compound  symmetry  case  functional  remark  result
methylated amorphous SiO2 with 2.8 × 10¹⁴ Si-CH3/cm² and 1.4 × 10¹⁴ OH/cm² (SiOCH model)  -  inhibitor layer of pivalic acid (bound by tBuCOOH + OH* → C5H9O2* + H2O), A = 1.45 nm² per cell  ωB97M-V//r2SCAN+rVV10  r2SCAN+rVV10 missed its lab check on layers' densities and losses; another form might fill its gaps; one patch of a glass that a learned potential made; the slab may have a lower form; this layer may not form  differential reaction energy per molecule between coverages of 0 and 0.7 nm⁻² -0.21 eV; differential reaction energy per molecule between coverages of 0.7 and 1.4 nm⁻² 0.47 eV
transfer of one bromine atom from adsorbed MoO2(NH2)Br2 to the Mo/N-terminated β-Mo2N(001) surface to leave adsorbed MoO2(NH2)Br  -  -  RPBE//rev-vdW-DF2  -  transition-state energy relative to the adsorbed reactant 0.06 eV
low-density amorphous InGaZnO4 (4.75 g/cm³)  -  Ga atom (bonded to 4 O at 1.80 to 1.88 Å), non-defective cell, melt-quench realization 3  HSE06 on r2SCAN geometries  such values missed their lab check; a learned potential made the glass  ⁷¹Ga quadrupole coupling C_Q (eQV_zz/h) -12.4 MHz
β-silicon nitride  P6_3/m  nitrogen–silicon divacancy, charge 0, spin 1/2, on the N site with 3 Si at a mean 1.73 Å, about Cs symmetry, nucleus: N with 3 Si at 1.70 to 1.75 Å, 2.7 Å from the atom with the most spin, mean of 2 alike  r2SCAN on HSE06 geometries  -  quadrupolar coupling constant CQ for nitrogen-14 -2.18 MHz; Voronoi atomic spin population ρ 0.047 electrons
bare copper(111)  -  tetrakis(dimethylamido)hafnium adsorbed on a full inhibitor layer of 1-hexyne (bound by BuCCH → C6H9* + ½ H2; 6.1 per nm²), A = 1.48 nm² per cell  transition-state theory on optB88-vdW//r2SCAN+rVV10  not checked against measurements; with estimated vibrations  lg(k_des/s⁻¹), molecular desorption, T = 150 °C 12.7
CHCCHCCH* fragmentation step giving CHCCH* + CHC* on an Mo(321) slab  -  -  rev-vdW-DF2  not checked against measurements  reaction energy E_rxn, non-interacting separate adsorbates -0.56 eV
perovskite SrTiO3 with 1 Ca for Ti and 1 O vacancy in 4 formula units  -  lowest arrangement found, stress-free, space group Cm  HSE06 on r2SCAN+rVV10 geometries  not checked against measurements; the perovskite cell is partly reconstructed  theoretical bandgap energy 3.77 eV
dissociation of CHFCl into CHCl and F in the gas phase  -  -  r2SCAN-D4//ωB97X-D3(BJ)  not checked against measurements; a ground state's spin is unsure  energy required to break the bond at T = 0 K 4.98 eV
freestanding (111)-oriented monoclinic Hf0.5Zr0.5O2 (P21/c) thin film with a thickness of 5 cation layers  -  Hf/Zr alternating plane by plane, after adsorption of 1 HF per side per 49 Å² cell  one-shot HSE06 on r2SCAN+rVV10 orbitals and geometries  not checked against measurements; sensitive to the arrangement of H; the k-mesh can miss a band edge  average bulk-based EA of the two surfaces 2.97 eV
amorphous Si40C44H60 (SiC:H, [H] = 42 at.%)  -  one CO2 molecule, TS geometry at one supercell's bottleneck, centred 1.48 Å from the nearest atom of the empty host, with a closest C–H contact of 2.00 Å  r2SCAN+rVV10  the glass is a bond-switching model; for the intact gas, which may also react with the glass  harmonic vibrational frequency of the guest's highest mode with the glass atoms frozen 2400 cm⁻¹; 2nd highest harmonic frequency of the guest (host atoms fixed) 1340 cm⁻¹; guest harm. vib. freq. (3rd highest, glass fixed) 610 cm⁻¹; 4th highest harmonic frequency from the guest-only partial Hessian 520 cm⁻¹; 5th highest harmonic frequency from the guest-only partial Hessian 270 cm⁻¹; 6th highest harmonic frequency from the guest-only partial Hessian 220 cm⁻¹
GaN  P63mc  wurtzite structure, in tension along [2-1-10], other stresses relaxed  r2SCAN  -  initial modulus of elasticity 303 GPa
ZrTiAs  I4/mmm  r2SCAN structure  HSE06 + Boltzmann transport with a constant mean free path  the same calculation in r2SCAN missed its lab check; so anisotropic that a polycrystal's value can lie far from the mean  ordinary RH at 295 K (H ∥ a, low-field limit, negative if electron-like) 11.3 ×10⁻¹⁰ m³/C; low-field ordinary Hall coefficient RH at 295 K for B ∥ c 3.01 ×10⁻¹⁰ m³/C; orientationally averaged weak-field ordinary Hall coefficient at 295 K 8.52 ×10⁻¹⁰ m³/C
cyclo[CH2CH2CH2CH2CH2] adsorbed on Ru/Si-terminated CsCl-type RuSi(110)  -  -  optB88-vdW//rev-vdW-DF2  the same calculation in rev-vdW-DF2 missed its lab check  E_ads (negative if bound) -0.62 eV; formation energy relative to CH4(g) and H2(g) 2.86 eV
gas-phase reaction GeI4 + H2S → GeI3(SH) + HI  -  -  transition-state theory on PBE0-D3(BJ)  not checked against measurements; the barrier from the reactants' complex may be much higher  log10 of the effective first-order rate constant in s⁻¹ for 100 Pa of coreactant at 200 °C -9.4; log10 of the effective first-order rate constant in s⁻¹ for 100 Pa of coreactant at 300 °C -7.2; log10 of the effective first-order rate constant in s⁻¹ for 100 Pa of coreactant at 400 °C -5.6
single gas-phase pair of neutral Be and Na atoms  -  zero of energy at infinitely separated atoms, lowest electronic state obtained  scalar-relativistic ωB97M-V  not checked against measurements  pair interaction energy at an interatomic distance of 0.05 Å 9151.6 eV; pair interaction energy at an interatomic distance of 0.07 Å 5875.4 eV; pair interaction energy at an interatomic distance of 0.1 Å 3534.5 eV; pair interaction energy at an interatomic distance of 0.125 Å 2495.8 eV; pair interaction energy at an interatomic distance of 0.15 Å 1837.9 eV; pair interaction energy at an interatomic distance of 0.2 Å 1089.6 eV
reaction SiClN(CH3)2* → N(CH3)2* + SiCl* on Si-terminated IrSi(011) (axes b < a < c)  -  -  harmonic transition-state theory on RPBE//rev-vdW-DF2  -  log10 of the forward rate coefficient in s⁻¹ at 200 °C 7.6; log10 of the forward rate coefficient in s⁻¹ at 300 °C 8.6; log10 of the forward rate coefficient in s⁻¹ at 400 °C 9.4; log10(k_rev/s⁻¹) at 300 °C, per site at unit coverages 9.2